Computed values

Compound & Symmetry & Functional & Cell volume per atom [Å³/atom] \\
\hline
Hf-Ir-Al compound HfIr3Al2 & P4/mmm, tetragonal & r2SCAN & 15 \\